First-principles data

GGA-PBE run on W2MoCrN4 (Cm), +1.5% biaxial strain in the (100) plane, other dimensions held (remark: doubtful) finished: density of states within about 0.2 eV of the Fermi energy = 0.514 states/eV per atom, strain energy = 9.844 meV/atom, average in-plane normal stress (+ tensile, − compressive) = 10.76 GPa
GGA-PBEsol run on RuHf₄N₅ (I4/mmm, #139) finished: density of states within about 0.2 eV of the Fermi energy = 0.341 states/eV per atom